{"compound": "TaAs", "space_group": "I41md, tetragonal", "system": "Be dopant on an As site, sublattice concentration 1/18", "method": "r2SCAN+rVV10+SOC", "remark": "doubtful: it includes the strain energy of another functional's geometry", "substitutional energy [eV]": 3.07}
{"compound": "AsS2", "space_group": "P21", "system": "Co substituting for S (site 3 of 8), 1 in 16", "method": "DFT (r2SCAN)", "remark": "doubtful: it includes the strain energy of another functional's geometry", "substitutional energy [eV]": 1.29}
{"compound": "Ga7N2P2As3", "space_group": "P1", "system": "S substituting for N (site 2 of 2), 1 in 4", "method": "DFT-LDA", "remark": "doubtful: it includes the strain energy of another functional's geometry", "substitutional energy [eV]": -0.87}
{"compound": "Ti3Al7", "space_group": "P-1, triclinic", "system": "In dopant on an Al site (site 3 of 4), sublattice concentration 1/21", "method": "rev-vdW-DF2", "remark": "doubtful: it includes the strain energy of another functional's geometry", "substitutional energy [eV]": 0.82}
{"compound": "La2Pt2Pd4B", "space_group": "I4/mmm, tetragonal", "system": "Zn dopant on a Pt site, sublattice concentration 1/8", "method": "DFT (PBEsol)", "substitutional energy [eV]": 1.84}
{"compound": "Pd7In", "space_group": "Fm-3m", "system": "Zn substituting for In, 1 in 4", "method": "optB88-vdW", "remark": "doubtful: it includes the strain energy of another functional's geometry", "substitutional energy [eV]": 0.38}
{"compound": "FeGa3", "space_group": "P42/mnm", "system": "Hf substituting for Ga (2-fold site), 1 in 24", "method": "r2SCAN+rVV10", "remark": "doubtful", "substitutional energy [eV]": 0.53}
{"compound": "NiAs-type SnCu", "system": "Ga dopant on a Cu site, sublattice concentration 1/16", "method": "optB88-vdW", "remark": "doubtful: it includes the strain energy of another functional's geometry", "substitutional energy [eV]": 0.06}
{"compound": "Zr3SnN", "space_group": "Cmcm, orthorhombic", "system": "Ge dopant on a Sn site, sublattice concentration 1/6", "method": "optB88-vdW", "remark": "doubtful: it includes the strain energy of another functional's geometry", "substitutional energy [eV]": -0.52}
{"compound": "Cu2CdGeSe4", "space_group": "Pc, monoclinic", "system": "Li dopant on a Cd site, sublattice concentration 1/4", "method": "DFT (PBEsol)", "substitutional energy [eV]": -0.90}
{"compound": "HfGeO4", "space_group": "I41/a, tetragonal", "system": "As dopant on an O site, sublattice concentration 1/16", "method": "MACE-MPA-0 (machine-learned potential)", "substitutional energy [eV]": 7.70}
{"compound": "L12 TaCo3", "space_group": "Pm-3m", "system": "Be substituting for Co, 1 in 24", "method": "hybrid DFT (HSE06)", "substitutional energy [eV]": -0.41}
{"compound": "purple gold (AuAl2)", "system": "Si dopant on an Al site, sublattice concentration 1/16", "method": "hybrid DFT (HSE06)", "remark": "doubtful: it includes the strain energy of another functional's geometry", "substitutional energy [eV]": 0.93}
{"compound": "Zr2AgS4", "space_group": "I41/amd, tetragonal", "system": "Ta dopant on a Zr site, sublattice concentration 1/8", "method": "AM05", "substitutional energy [eV]": 2.00}
{"compound": "Cd8SSe7", "space_group": "P3m1, trigonal", "system": "In dopant on a Cd site (site 7 of 8), sublattice concentration 1/24", "method": "DFT (r2SCAN)", "substitutional energy [eV]": 0.92}
{"compound": "HgZnSe2", "space_group": "I-42d, tetragonal", "system": "Cu dopant on a Hg site, sublattice concentration 1/10", "method": "optB88-vdW", "remark": "doubtful: it includes the strain energy of another functional's geometry", "substitutional energy [eV]": 0.42}